Relaxed structures from a DFT study of interstitial Be at the Ga core of the 30° Shockley partial in GaAs (F-43m)

They can include metastable forms and reference structures, such as a clean host or a free molecule. Learned potentials proposed many of the starting structures, and made any amorphous part.

The defect in the dipole's cell (As288BeGa288, charge +1, net moment 1 μB), relaxed in r2SCAN:
577
Lattice="21.4436 -19.6645 0.9696 20.3312 19.6645 -0.8532 0 0 16.0337" pbc="T T T"
As 12.493 9.406 -0.359
Ga 28.721 10.248 -0.288
As 17.192 6.131 -0.19
As 24.145 6.13 -0.162
Ga 19.508 6.943 -0.158
Ga 26.443 6.958 -0.222
As 19.489 9.396 -0.167
As 26.425 9.403 -0.216
Ga 14.828 10.211 -0.235
Ga 21.803 10.214 -0.162
As 14.856 12.674 -0.206
Ga 24.123 13.489 -0.15
As 21.811 12.667 -0.123
Ga 17.189 13.485 -0.132
As 24.158 15.942 -0.072
Ga 15.157 0.398 0.046
As 17.254 15.941 -0.045
Ga 19.588 16.777 -0.017
As 12.898 -0.434 0.095
Ga 26.85 -2.863 0.232
Ga 12.952 -2.887 0.274
As 29.294 -6.942 0.402
As 31.64 -3.59 0.403
Ga 10.727 -6.248 0.473
Ga 31.62 -6.079 0.499
As 10.718 -3.844 0.478
As 8.396 -6.989 0.6
Ga 6.126 -2.868 0.732
Ga 33.997 -2.825 0.858
As 6.211 -0.406 0.901
Ga 3.957 0.425 0.968
As 41.22 -0.424 1.102
Ga 38.937 0.413 1.159
As 4.227 2.877 1.209
As 34.181 -0.376 1.273
Ga 6.591 3.672 1.276
As 6.641 6.136 1.372
Ga 34.501 3.765 1.498
As 34.533 6.199 1.529
Ga 8.986 6.92 1.552
Ga 11.326 10.249 1.619
As 11.415 2.795 1.68
As 32.191 3.023 1.661
As 13.685 6.124 1.717
Ga 29.899 7.018 1.655
As 29.891 9.45 1.691
Ga 13.727 3.662 1.788
Ga 27.637 3.712 1.787
As 27.613 6.156 1.772
Ga 16.01 6.941 1.799
Ga 22.98 6.945 1.842
As 15.999 9.399 1.781
As 22.958 9.394 1.838
Ga 18.323 10.212 1.834
Ga 25.265 10.211 1.8
As 25.264 12.657 1.837
As 9.512 -0.608 1.931
As 30.037 -0.412 1.933
As 18.427 2.856 1.901
As 25.363 2.86 1.89
Ga 20.734 3.674 1.91
As 20.674 6.125 1.854
As 18.341 12.669 1.873
Ga 20.662 13.49 1.892
As 23.212 -0.421 2.039
Ga 25.503 0.409 1.988
As 20.715 15.944 1.978
Ga 23.035 16.779 1.958
As 16.265 -0.416 2.096
Ga 11.696 0.366 2.074
Ga 18.558 0.407 2.055
As 18.728 -16.788 2.214
Ga 21.047 -15.957 2.181
As 21.043 -3.686 2.186
Ga 16.395 -2.866 2.208
Ga 23.351 -2.872 2.188
Ga 32.165 0.668 2.235
As 21.11 -13.503 2.253
Ga 16.51 -12.659 2.308
Ga 23.433 -12.686 2.264
As 16.507 -10.214 2.331
As 23.452 -10.229 2.29
Ga 18.817 -9.401 2.288
Ga 25.778 -9.42 2.334
As 18.791 -6.951 2.27
As 25.768 -6.96 2.306
Ga 14.153 -6.143 2.344
Ga 21.103 -6.138 2.255
As 14.102 -3.694 2.288
As 28.047 -3.683 2.28
Ga 30.362 -2.833 2.322
Ga 28.092 -6.146 2.377
As 30.45 -10.262 2.483
Ga 11.878 -9.425 2.46
As 11.86 -6.989 2.488
As 32.793 -6.931 2.54
Ga 9.547 -2.958 2.458
Ga 7.233 -6.184 2.62
As 7.25 -3.751 2.687
Ga 35.138 -6.157 2.757
As 35.193 -3.695 2.841
Ga 37.553 -2.896 2.938
Ga 7.527 0.397 2.89
As 2.839 -0.421 2.972
Ga 0.558 0.418 3.033
As 37.796 -0.441 3.148
Ga 35.521 0.356 3.243
As 7.782 2.835 3.287
As 35.607 2.846 3.455
Ga 33.385 7 3.547
Ga 10.157 3.58 3.601
Ga 31.033 3.878 3.64
As 10.162 6.069 3.591
As 12.494 9.403 3.647
As 31.049 6.282 3.666
Ga 12.488 6.924 3.694
Ga 28.731 10.242 3.712
As 14.923 2.847 3.836
As 28.806 2.895 3.782
As 17.186 6.124 3.82
As 24.15 6.132 3.845
Ga 26.449 6.96 3.784
As 19.487 9.394 3.841
As 26.43 9.406 3.794
Ga 14.825 10.215 3.773
Ga 21.802 10.214 3.847
As 14.848 12.68 3.805
Ga 28.874 0.432 3.907
As 21.913 2.855 3.924
Ga 17.243 3.669 3.885
Ga 24.206 3.684 3.89
Ga 19.503 6.94 3.851
As 21.815 12.668 3.885
Ga 17.182 13.485 3.881
Ga 24.128 13.49 3.858
As 24.174 15.946 3.937
As 26.62 -0.421 4.04
Ga 22.044 0.404 4.027
As 17.238 15.941 3.975
Ga 19.568 16.775 3.996
As 19.757 -0.419 4.05
Ga 15.059 0.399 4.082
As 22.187 -16.784 4.176
Ga 17.584 -15.959 4.236
Ga 24.521 -15.956 4.186
As 17.574 -3.69 4.208
As 24.534 -3.692 4.218
Ga 19.873 -2.87 4.178
Ga 26.848 -2.869 4.244
As 12.748 -0.437 4.176
As 17.641 -13.504 4.296
As 24.588 -13.5 4.27
Ga 19.958 -12.682 4.265
Ga 26.923 -12.692 4.334
As 19.969 -10.227 4.29
Ga 15.354 -9.405 4.345
Ga 22.288 -9.412 4.29
As 15.328 -6.96 4.331
As 22.269 -6.956 4.269
Ga 17.632 -6.14 4.274
Ga 24.589 -6.149 4.294
Ga 12.937 -2.882 4.294
As 13.052 -10.235 4.433
As 26.953 -10.226 4.352
As 29.299 -6.936 4.409
As 31.662 -3.571 4.408
Ga 29.287 -9.417 4.46
Ga 10.683 -6.148 4.494
Ga 31.627 -6.076 4.508
As 10.646 -3.689 4.511
As 8.387 -6.985 4.605
Ga 6.161 -2.9 4.733
Ga 32.326 0.617 4.71
Ga 34.052 -2.862 4.857
As 6.345 -0.436 4.882
Ga 4.049 0.416 4.967
As 41.156 -0.424 5.13
Ga 38.873 0.414 5.203
As 4.241 2.875 5.212
As 34.403 -0.443 5.288
Ga 6.594 3.681 5.275
As 6.643 6.142 5.376
Ga 34.581 3.739 5.51
As 34.52 6.177 5.538
As 32.181 3.002 5.634
Ga 8.987 6.922 5.556
Ga 11.327 10.244 5.624
As 11.379 2.78 5.702
As 13.674 6.108 5.728
Ga 29.881 7.038 5.676
As 29.889 9.462 5.709
Ga 13.716 3.641 5.804
Ga 27.648 3.706 5.773
As 27.611 6.15 5.789
Ga 16.003 6.931 5.807
Ga 22.982 6.944 5.849
As 15.995 9.392 5.787
As 22.957 9.392 5.847
Ga 18.321 10.206 5.842
Ga 25.265 10.204 5.81
As 30.216 -0.351 5.909
As 18.437 2.856 5.907
As 25.369 2.863 5.909
Ga 20.741 3.675 5.917
As 20.677 6.125 5.861
As 25.258 12.65 5.85
As 18.342 12.662 5.879
Ga 20.661 13.486 5.897
Ga 18.595 0.407 6.034
Ga 25.453 0.414 6.009
As 20.713 15.941 5.979
Ga 23.03 16.78 5.958
As 16.312 -0.424 6.053
As 23.18 -0.426 6.06
As 18.719 -16.787 6.223
Ga 21.041 -15.954 6.189
As 21.038 -3.691 6.198
Ga 16.413 -2.875 6.204
Ga 23.346 -2.878 6.198
Ga 11.618 0.371 6.235
As 21.106 -13.499 6.262
Ga 16.507 -12.674 6.315
Ga 23.43 -12.678 6.273
As 16.501 -10.225 6.342
As 23.455 -10.22 6.298
Ga 18.814 -9.41 6.299
Ga 25.784 -9.41 6.345
As 18.789 -6.958 6.282
As 25.781 -6.945 6.316
Ga 14.168 -6.159 6.341
Ga 21.1 -6.144 6.266
As 14.125 -3.712 6.275
As 28.079 -3.648 6.293
Ga 11.885 -9.442 6.44
As 11.875 -7.011 6.44
Ga 28.112 -6.129 6.387
Ga 30.438 -2.893 6.387
As 30.45 -10.263 6.49
As 32.792 -6.938 6.548
Ga 7.23 -6.206 6.635
Ga 9.529 -3.011 6.618
Be 30.588 1.725 6.58
As 7.227 -3.771 6.722
Ga 35.134 -6.159 6.778
As 35.181 -3.695 6.883
As 2.844 -0.418 6.938
Ga 37.535 -2.885 6.96
Ga 0.566 0.421 7.007
Ga 7.338 0.426 6.972
As 9.512 -0.618 7.244
As 37.71 -0.423 7.203
As 7.755 2.848 7.298
Ga 35.427 0.438 7.354
As 35.612 2.891 7.512
Ga 10.148 3.593 7.626
As 10.153 6.076 7.602
Ga 33.406 7.013 7.572
As 31.062 6.292 7.674
Ga 12.486 6.925 7.703
As 12.493 9.402 7.655
Ga 28.72 10.237 7.73
As 14.946 2.849 7.841
As 28.86 2.845 7.776
Ga 31.125 3.902 7.789
As 17.192 6.131 7.827
Ga 26.444 6.947 7.802
As 19.486 9.396 7.85
As 26.426 9.393 7.805
Ga 14.827 10.208 7.781
As 14.856 12.671 7.812
As 21.912 2.853 7.935
Ga 17.256 3.679 7.889
Ga 24.206 3.684 7.907
As 24.145 6.13 7.857
Ga 19.509 6.943 7.859
Ga 21.8 10.212 7.856
As 21.806 12.664 7.895
Ga 17.188 13.483 7.885
Ga 24.117 13.482 7.868
As 24.139 15.933 7.946
As 26.607 -0.444 8.023
Ga 28.887 0.319 8.009
As 17.25 15.939 7.975
Ga 19.581 16.776 8.001
As 12.966 -0.461 8.126
As 19.734 -0.417 8.07
Ga 15.211 0.408 8.055
Ga 22.025 0.402 8.053
As 22.189 -16.783 8.178
Ga 17.599 -15.95 8.249
Ga 24.522 -15.956 8.189
As 17.569 -3.688 8.22
As 24.529 -3.696 8.225
Ga 19.869 -2.868 8.189
As 17.64 -13.498 8.31
As 24.587 -13.5 8.274
Ga 19.958 -12.68 8.275
Ga 26.923 -12.698 8.342
As 19.97 -10.226 8.3
Ga 22.288 -9.413 8.3
As 15.323 -6.959 8.344
As 22.27 -6.958 8.278
Ga 24.589 -6.152 8.304
Ga 17.628 -6.139 8.285
Ga 12.99 -2.92 8.293
Ga 26.847 -2.896 8.267
As 13.042 -10.216 8.443
As 26.95 -10.232 8.362
Ga 15.352 -9.405 8.357
As 29.293 -6.943 8.422
Ga 29.284 -9.422 8.468
Ga 10.736 -6.302 8.484
Ga 31.626 -6.104 8.521
As 10.759 -3.896 8.489
As 31.666 -3.609 8.461
As 8.395 -7 8.615
Ga 6.105 -2.899 8.745
Ga 34.027 -2.815 8.889
As 6.14 -0.428 8.906
Ga 3.901 0.44 8.995
As 41.206 -0.425 9.124
Ga 38.928 0.413 9.185
As 4.22 2.884 9.227
As 34.17 -0.37 9.304
Ga 6.588 3.678 9.297
As 6.637 6.139 9.391
Ga 34.515 3.768 9.545
As 34.535 6.201 9.562
Ga 8.982 6.923 9.571
Ga 11.328 10.24 9.635
As 11.427 2.806 9.691
As 32.213 3.002 9.721
As 13.688 6.127 9.733
Ga 29.896 7.034 9.719
As 29.89 9.46 9.716
As 9.584 -0.625 9.787
Ga 13.742 3.668 9.806
As 27.627 6.129 9.786
Ga 16.013 6.943 9.817
As 15.999 9.4 9.799
Ga 25.268 10.21 9.819
As 18.434 2.857 9.917
As 25.388 2.85 9.904
Ga 20.74 3.676 9.927
Ga 27.676 3.681 9.916
As 20.677 6.127 9.871
Ga 22.983 6.946 9.864
As 22.96 9.395 9.856
Ga 18.323 10.213 9.852
As 18.34 12.668 9.891
As 25.266 12.657 9.853
Ga 20.66 13.488 9.91
As 30.058 -0.435 9.998
Ga 25.49 0.4 10.047
As 20.708 15.943 9.996
Ga 23.025 16.776 9.978
As 16.298 -0.418 10.105
As 23.202 -0.425 10.064
Ga 11.774 0.389 10.062
Ga 18.584 0.409 10.07
As 18.73 -16.789 10.231
Ga 21.046 -15.956 10.197
As 21.041 -3.688 10.205
Ga 16.415 -2.87 10.223
Ga 23.349 -2.877 10.212
As 21.106 -13.501 10.27
Ga 16.513 -12.659 10.332
Ga 23.43 -12.686 10.282
As 23.449 -10.229 10.308
Ga 18.819 -9.403 10.308
As 18.792 -6.952 10.29
As 25.764 -6.963 10.326
Ga 21.103 -6.14 10.274
As 14.127 -3.709 10.308
As 28.044 -3.693 10.313
As 16.508 -10.214 10.352
Ga 25.775 -9.422 10.354
Ga 14.166 -6.158 10.36
Ga 28.089 -6.154 10.401
Ga 9.565 -3.012 10.425
Ga 30.365 -2.861 10.372
Ga 32.183 0.646 10.395
As 30.448 -10.262 10.5
Ga 11.887 -9.438 10.481
As 11.874 -7.007 10.501
As 32.797 -6.944 10.562
Ga 7.238 -6.191 10.637
As 7.255 -3.751 10.695
Ga 35.139 -6.16 10.776
Ga 7.498 0.402 10.796
As 35.198 -3.699 10.87
Ga 37.555 -2.893 10.96
As 2.815 -0.424 10.994
Ga 0.54 0.421 11.055
As 37.789 -0.438 11.172
Ga 35.516 0.367 11.272
As 7.802 2.822 11.288
As 35.626 2.855 11.491
Ga 10.178 3.586 11.625
As 10.163 6.073 11.604
Ga 33.386 7.01 11.586
Ga 31.089 3.868 11.73
As 31.056 6.276 11.702
Ga 12.492 6.926 11.713
As 12.495 9.403 11.667
Ga 28.732 10.246 11.742
As 17.189 6.128 11.836
Ga 26.457 6.949 11.809
As 26.434 9.399 11.806
Ga 14.826 10.216 11.792
As 14.849 12.68 11.824
As 28.861 2.85 11.865
As 14.932 2.854 11.852
As 21.918 2.854 11.937
Ga 17.25 3.673 11.901
Ga 24.216 3.679 11.915
As 24.155 6.129 11.861
Ga 19.506 6.943 11.868
As 19.489 9.396 11.857
Ga 21.804 10.216 11.864
As 21.818 12.67 11.901
Ga 17.182 13.486 11.9
Ga 24.131 13.494 11.875
As 24.181 15.948 11.948
Ga 28.899 0.368 12.011
As 17.239 15.942 11.996
Ga 19.569 16.775 12.017
As 12.79 -0.438 12.148
As 19.757 -0.417 12.077
As 26.62 -0.43 12.074
Ga 15.088 0.407 12.075
Ga 22.045 0.404 12.059
As 22.183 -16.783 12.194
Ga 24.518 -15.956 12.209
As 17.576 -3.688 12.231
As 24.525 -3.697 12.239
Ga 19.874 -2.868 12.199
Ga 17.59 -15.957 12.255
As 17.645 -13.501 12.319
As 24.585 -13.5 12.288
Ga 19.958 -12.681 12.284
As 19.969 -10.226 12.31
Ga 22.286 -9.413 12.309
As 22.266 -6.958 12.289
Ga 24.584 -6.152 12.315
Ga 17.633 -6.138 12.294
Ga 12.947 -2.888 12.297
Ga 26.837 -2.878 12.279
Ga 26.921 -12.694 12.356
As 26.951 -10.23 12.371
Ga 15.356 -9.401 12.368
As 15.33 -6.957 12.356
As 29.297 -6.943 12.43
As 31.661 -3.596 12.434
As 13.053 -10.227 12.46
Ga 29.285 -9.42 12.479
Ga 10.688 -6.15 12.491
Ga 31.627 -6.085 12.525
As 10.655 -3.692 12.494
As 8.389 -6.98 12.626
Ga 6.169 -2.892 12.748
As 6.381 -0.431 12.847
Ga 34.043 -2.85 12.875
Ga 32.252 0.654 12.887
Ga 4.072 0.413 12.955
As 41.156 -0.425 13.155
Ga 38.874 0.415 13.225
As 4.248 2.87 13.225
As 34.37 -0.431 13.291
Ga 6.606 3.662 13.294
As 6.649 6.129 13.388
Ga 34.52 3.765 13.508
As 34.541 6.2 13.562
Ga 8.99 6.918 13.576
Ga 11.327 10.246 13.643
As 11.4 2.8 13.708
As 32.237 2.978 13.662
As 13.681 6.119 13.746
Ga 29.896 7.028 13.726
As 29.89 9.458 13.732
Ga 13.725 3.655 13.823
Ga 27.653 3.698 13.832
As 27.615 6.148 13.806
Ga 16.008 6.939 13.825
As 15.999 9.397 13.805
Ga 25.267 10.208 13.823
As 18.435 2.858 13.923
As 25.369 2.858 13.924
Ga 20.741 3.675 13.931
As 20.678 6.126 13.877
Ga 22.984 6.943 13.867
As 22.96 9.392 13.862
Ga 18.324 10.21 13.859
As 18.346 12.666 13.896
As 25.264 12.654 13.864
Ga 20.666 13.49 13.914
As 30.242 -0.359 13.964
As 20.724 15.944 13.995
Ga 23.043 16.783 13.975
As 16.292 -0.417 14.077
As 23.186 -0.424 14.086
Ga 11.597 0.374 14.143
Ga 18.579 0.408 14.056
Ga 25.468 0.406 14.058
As 18.721 -16.786 14.243
Ga 21.041 -15.955 14.21
As 21.036 -3.687 14.22
Ga 16.401 -2.868 14.221
Ga 23.342 -2.875 14.221
As 21.106 -13.5 14.281
Ga 16.513 -12.656 14.336
Ga 23.429 -12.68 14.292
As 23.453 -10.224 14.316
Ga 18.817 -9.4 14.319
As 25.775 -6.953 14.333
As 18.789 -6.95 14.303
Ga 21.099 -6.14 14.286
As 14.111 -3.698 14.3
As 28.072 -3.666 14.309
Ga 30.394 -2.797 14.345
As 16.508 -10.211 14.364
Ga 25.78 -9.414 14.363
Ga 14.159 -6.147 14.359
Ga 28.101 -6.132 14.404
As 30.451 -10.266 14.508
Ga 11.878 -9.422 14.464
As 11.864 -6.988 14.462
As 32.79 -6.938 14.568
Ga 9.534 -2.964 14.582
Ga 7.232 -6.187 14.656
As 7.239 -3.754 14.735
Ga 35.131 -6.155 14.794
As 35.177 -3.693 14.896
As 2.877 -0.417 14.944
Ga 37.531 -2.882 14.977
Ga 0.591 0.419 15.019
Ga 7.407 0.407 14.953
As 9.577 -0.6 15.056
As 37.707 -0.42 15.22
Ga 35.422 0.449 15.34
As 7.768 2.838 15.315
As 35.606 2.904 15.5
Ga 10.155 3.583 15.64
As 10.158 6.071 15.618
Ga 33.376 7.01 15.579
Ga 31.071 3.755 15.676
As 31.071 6.198 15.687
Ga 12.486 6.928 15.722
As 28.809 2.891 15.832
Ga 28.977 0.448 15.908
As 14.94 2.847 15.86
As 21.903 2.853 15.95
Ga 17.249 3.678 15.907
Ga 24.197 3.681 15.917
As 26.69 -0.413 16.04
As 19.72 -0.416 16.091
Ga 22.015 0.401 16.07
As 22.195 -16.785 16.196
Ga 24.53 -15.961 16.208
As 17.557 -3.683 16.24
As 24.537 -3.688 16.241
Ga 19.859 -2.867 16.208
Ga 17.589 -15.952 16.266
As 17.644 -13.497 16.326
As 24.591 -13.503 16.289
Ga 19.959 -12.679 16.293
As 19.973 -10.224 16.317
Ga 22.289 -9.41 16.317
As 22.272 -6.955 16.295
Ga 17.619 -6.134 16.303
Ga 24.591 -6.145 16.319
Ga 26.929 -12.704 16.356
As 26.953 -10.236 16.376
Ga 15.342 -9.399 16.374
As 15.313 -6.952 16.364
As 13.033 -10.213 16.462
Ga 29.285 -9.42 16.484
